Within r²SCAN with spin–orbit coupling, SrCuScTe2S (space group Cmcm) (remark: The undoped crystal's own electrons and holes change the coefficient by 10 μV/K or more up to 10¹⁸ per cm³ at 600 K and up to 10¹⁹ at 900 K, and the second set's often at heavier doping and lower temperature too. Those values hang on the gap, and on giving electrons and holes the same relaxation time. r2SCAN usually makes a gap too narrow. HSE06 gives these bands a gap of 0.90 eV) is found to have an intrinsic a-axis conductivity per unit relaxation time (σa/τ) at T = 300 K of 0.00026 ×10¹⁸ per Ω m s, an intrinsic a-axis conductivity per unit relaxation time (σa/τ) at T = 600 K of 0.065 ×10¹⁸ per Ω m s, an intrinsic a-axis conductivity per unit relaxation time (σa/τ) at T = 900 K of 0.55 ×10¹⁸ per Ω m s, an intrinsic b-axis conductivity per unit relaxation time (σb/τ) at T = 300 K of 0.00011 ×10¹⁸ per Ω m s, an intrinsic b-axis conductivity per unit relaxation time (σb/τ) at T = 600 K of 0.029 ×10¹⁸ per Ω m s and an intrinsic b-axis conductivity per unit relaxation time (σb/τ) at T = 900 K of 0.24 ×10¹⁸ per Ω m s.
Within HSE06 hybrid DFT, Ba3AlO4F (space group Pnma, no. 62) is found to have an ion-clamped dielectric constant of 3.26, an index of refraction (n) of 1.80, a birefringence Δn of 0.030, a below-bandgap Fresnel reflectance of 0.082 and a high-frequency polarizability α∞ of 15.8 Å³ per formula unit.
MoF4 (molybdenum tetrafluoride) (space group P1, no. 1) was studied in r²SCAN+U+rVV10, where its constant-volume specific heat capacity at 298 K equals 0.578 J g⁻¹ K⁻¹.
Hole carriers in Ba5Zn2(BO3)4F2 (space group C2/c, no. 15) was studied in HSE06 with spin–orbit coupling (remark: The holes are so heavy that they may hop rather than move in bands, which the calculation assumes), where its maximum PF/τ at 300 K equals 1.5 ×10¹⁰ W/(m K² s), its maximum PF/τ at 600 K equals 1.4 ×10¹⁰ W/(m K² s) and its maximum PF/τ at 900 K equals 2.1 ×10¹⁰ W/(m K² s).
CsSnS3 (space group P-1, no. 2) (temp. 300 K) was studied in r²SCAN+rVV10, where its lattice contribution to the thermal conductivity along a within one grain of size 100 nm equals 1.5 W/(m K), its phonon thermal conductivity in the b direction inside one 100 nm grain equals 0.55 W/(m K) and its grain-interior phonon thermal conductivity parallel to c at 100 nm grain size equals 0.95 W/(m K).
Within r2SCAN meta-GGA, AgAuF4 (silver tetrafluoroaurate) (space group Fddd, no. 70) is found to have a highest polar longitudinal optical phonon frequency of 590 cm-1.
Within r2SCAN meta-GGA, La2ZrO5 (space group Pnma, no. 62) is found to have a maximum phonon frequency of 736 cm-1, a maximum longitudinal phonon frequency at the Gamma point of 666 cm-1, a DOS-weighted average phonon frequency ωav of 292 cm-1, a first-moment Debye temperature of 560 K, a widest phononic band gap of 0 cm-1 and a zero-point vibrational energy (ZPVE) of 54.3 meV atom⁻¹.
Ba6ZrS8 (space group Fm-3m, no. 225) was studied in r²SCAN and r²SCAN+rVV10, where its highest polar longitudinal optical phonon frequency equals 285 cm-1.
YCd3 (space group Cmcm, no. 63) was studied in r2SCAN meta-GGA, where its resistivity ρa at T = 300 K equals 27 μΩ cm, its b-axis resistivity at 300 K equals 19 μΩ cm and its resistivity parallel to c at 300 K equals 15 μΩ cm.
9R-barium metasilicate (temp. 300 K) was studied in r2SCAN meta-GGA, where its κL,a equals 3.4 W/(m K), its κL,b equals 3.4 W/(m K) and its c-axis lattice thermal conductivity equals 5.8 W/(m K).
Within r2SCAN meta-GGA, CaC4O4 (space group I41/amd) is found to have an ion-clamped dielectric constant of 2.80, an ionic dielectric constant of 4.25, an index of refraction (n) of 1.67, a birefringence Δn of 0.355, a below-bandgap Fresnel reflectance of 0.063 and a high-frequency polarizability α∞ of 10.9 Å³ per formula unit.
Within PBEsol with spin–orbit coupling, half-Heusler LiInSn (space group F-43m) is found to have a plasma frequency ωp of 2.0 eV, a square root of the mean-square Fermi velocity of 0.76 ×10⁶ m/s, a spin-summed Fermi-level DOS of 0.07 per eV per atom, a λ of 0.07, an electron–phonon transport coupling constant λtr of 0.07 and an energy below which phonons contribute 50% of the transport coupling constant λtr of 11 meV.